Mo2Nb (Fmmm, orthorhombic) | PBEsol+DMFT | max. long-lived d moment (PM state) 0.033 Bohr magnetons | largest instantaneous d-shell magnetic moment 1.755 Bohr magnetons | m*/m_band 1.095
TiPtPd2 (P4/mmm) | PBEsol+DMFT | max. long-lived d moment (PM state) 0.124 Bohr magnetons | largest instantaneous d-shell magnetic moment 1.581 Bohr magnetons | m*/m_band 1.167
RuRbKO2Cl4 (I-4m2, tetragonal) | PBEsol+DMFT | max. long-lived d moment (PM state) 0.189 Bohr magnetons | largest instantaneous d-shell magnetic moment 1.544 Bohr magnetons
Cd3MnSe4 (P-42m, tetragonal) | PBEsol+DMFT | max. long-lived d moment (PM state) 4.786 Bohr magnetons | largest instantaneous d-shell magnetic moment 4.808 Bohr magnetons